Computed values

Ba₄SiGeS₄Se₄ (Pm), +1.5% strain applied along the [010] axis by DFT-PBEsol → static dielectric constant 13.2
BeCd3Te4 (Pmm2) by DFT (r2SCAN) (remark: without LO-TO splitting) → highest zone-center phonon 418 cm-1
2H-silicon carbide, [1-100], [11-20] shear strain component = +1.5% by TM → energy relative to the unstrained cell 1.421 meV/atom, shear stress 2.966 GPa
Ba6Sr2MgCa3 (Imm2), +1.5% uniaxial strain along [100], other dimensions held by DFT-PBEsol → computed band gap 0.00 eV
Ti₅TaAu₂ (P-4m2) by DFT (LDA) → formation energy -0.40 eV/atom
Ba₃SrZn₂As₂Sb₂ (Pm) by DFT (LDA) → volume 31.5 Å³/atom
Cd₅S₂Se₃ (R3m), -1% (0001) biaxial strain by hybrid DFT (HSE06) → computed smallest direct gap 1.516 eV, energy relative to the unstrained cell 1.609 meV/atom, mean in-plane stress, positive in tension -0.941 GPa
IrZn2 (P-62m) by DFT-PBEsol → bulk modulus 169 GPa